Computed values

formula	space group	system	method	remark	formation energy [eV]
RbLiSnF6	P312, trigonal	neutral H interstitial (H_i), 27-atom cell, chemical potentials of the pure elements	DFT-PBEsol	-	1.35
LaFe3Ge2	P63/mmc, hexagonal	neutral N interstitial (N_i), 36-atom cell, chemical potentials of the pure elements	r2SCAN+rVV10	-	-0.50
Sn2Ge3SeTe4	Cm, monoclinic	neutral Te vacancy defect (VTe) (site 2 of 4), 30-atom cell, chemical potentials of the pure elements	rVV10	-	2.39
CaFe2Al3	Cmcm, orthorhombic	neutral Ca vacancy defect (VCa), 24-atom cell, chemical potentials of the pure elements	SOGGA	doubtful: it includes the strain energy of another functional's geometry	2.63
Pd3NiSi4	Pm, monoclinic	neutral Pd vacancy defect (VPd) (site 3 of 3), 32-atom cell, chemical potentials of the pure elements	DFT-PBEsol	-	2.09
Y2IrPt3Al4	P-4m2, tetragonal	neutral Pt antisite on the Ir site (PtIr), 40-atom cell, chemical potentials of the pure elements	DFT-HSE06	doubtful: it includes the strain energy of another functional's geometry	-0.38
Zn7S6Te	R3m, rhombohedral	neutral Te antisite on the Zn site (TeZn) (site 2 of 7), 42-atom cell, chemical potentials of the pure elements	DFT-r2SCAN	-	4.16
Au5AgSi	P4/mmm, tetragonal	neutral interstitial Ag (Ag_i), 28-atom cell, chemical potentials of the pure elements	LAK	doubtful: it includes the strain energy of another functional's geometry	1.93
Pb2Sn3HgS6	P1	neutral S-on-Sn antisite (site 1 of 3), 36-atom cell, from the pure elements	PET-OMAD-S (machine-learned potential)	-	1.18
VTa4NbC6	P3m1, trigonal	neutral Nb vacancy defect (Va_Nb), 48-atom cell, chemical potentials of the pure elements	DFT-PBEsol	-	4.72
Mo2S3Te	C2/m	neutral Mo-on-Te antisite, 24-atom cell, from the pure elements	rVV10	-	3.91
WMo3Ru12	P-6m2	neutral Mo-on-Ru antisite (next to 3 Mo, 8 Ru and 1 W), 48-atom cell, from the pure elements	DFT-HSE06	doubtful: it includes the strain energy of another functional's geometry	0.48
KSrBrI2	Cmcm, orthorhombic	neutral Sr antisite on the I site (SrI), 30-atom cell, chemical potentials of the pure elements	r2SCAN+rVV10	doubtful: it includes the strain energy of another functional's geometry	5.44
GaAl5As3Sb3	Pm, monoclinic	neutral Sb antisite on the Ga site (SbGa), 48-atom cell, chemical potentials of the pure elements	vdW-DF3-opt2	doubtful: it includes the strain energy of another functional's geometry	1.84
K6Fe2O5	Cm, monoclinic	neutral O vacancy defect (VO) (site 3 of 3), 26-atom cell, chemical potentials of the pure elements	DFT-r2SCAN	doubtful: the cell isn't fully relaxed	5.10
Ir2BiO6	P-31m, trigonal	neutral interstitial Bi (Bi_i), 27-atom cell, chemical potentials of the pure elements	DFT-PBEsol	not the ground state; doubtful	2.20